DFT results

- Pt7Si (space group Fm-3m): DFT-PBEsol formation energy per atom -0.19 eV per atom
- tetragonal chromium monoboride (space group I4_1/amd): DFT (LDA) density of states within about 0.2 eV of the Fermi energy 0.536 states/eV per atom
- Mg2SeS (space group Pmc21): DFT-PBEsol (remark: doubtful) m_h* (harmonic average over directions) 0.655 mₑ
- CdHgTiSe4 (space group I-4): DFT (r2SCAN) formation energy per atom -0.73 eV per atom